DFT results

Q: What does r²SCAN on r²SCAN+rVV10 geometries give for the reaction Si-CH3 + HCl → Si-Cl + CH4 of one molecule with one Si-CH3 bond in OSG (SiCOH) with one methyl group per Si atom (modeled as Si22C22O33H66) (at one 1.85 Å bond picked for a low product, with the attacked Si bonded to 2 O and 2 C, and the leaving C to 3 H and 1 Si at angles of 110°, 111° and 112° to the bond) (remark: not checked against measurements; the glass is a bond-switching model)?
A: The encounter complex energy relative to the infinitely separated molecule and glass is 0.27 eV.